Calculated properties

NiTa$_{2}$O$_{6}$ [Pbcn]; r2SCAN+U; 3d orbital population per Ni atom (occupied states) 8.2; mean energy of the filled nickel 3d states measured from the valence band edge -2.21 eV; 5d orbital population per Ta atom (occupied states) 2.3; mean energy of the filled tantalum 5d states measured from the valence band edge -4.01 eV; 2p orbital population per O atom (occupied states) 4.9; mean energy of the filled oxygen 2p states measured from the valence band edge -2.85 eV